According to r²SCAN+rVV10, DyFrSe2 in R-3m, rhombohedral (remark: 4f moments left out) has a total magnetic moment per atom of 0.00 μ_B/atom.
According to HSE06, C53O in R3m, rhombohedral has a total magnetic moment per atom of 0.00 μ_B/atom.
According to r2SCAN, GdNbO28Sn2V8 in P-1, triclinic (remark: the magnetic order is undecided) has a total magnetic moment per atom of 0.17 μ_B/atom.
At the PBEsol level, Pt5Ge4 in I4/m shows a total magnetic moment per atom of 0.00 μ_B/atom.
According to vdW-DF-cx, Nb3Se7 in P63/m, hexagonal has a total magnetic moment per atom of 0.00 μ_B/atom.
At the r²SCANh level, Na3O4Pt in P2/c, monoclinic shows a total magnetic moment per atom of 0.00 μ_B/atom.
At the r²SCAN+rVV10 level, CsMgS3Sc in Cmcm, orthorhombic shows a total magnetic moment per atom of 0.00 μ_B/atom.
According to r2SCAN, Co2N7Rb4W2 in P-1, triclinic has a total magnetic moment per atom of 0.07 μ_B/atom.